Calculated properties

1. (110)Si/SiO2 structure, interstitial H (charge -1; 2.6 Å into the Si from the interface; nearest its centre are H at 0.0 Å, Si at 1.7 Å and Si at 2.4 Å) in a stack: PBEsol on HSE06 geometries (remark: atoms' shifts narrowly missed their lab check; one small model of the interface) initial-state Si 2p binding-energy shift caused by the defect (one atom 4.2 Å from the defect's centre) -0.34 eV, initial-state Si 2p binding-energy shift caused by the defect (one atom 4.3 Å from the defect's centre) -0.35 eV, initial-state Si 2p binding-energy shift caused by the defect (one atom 4.4 Å from the defect's centre) -0.29 eV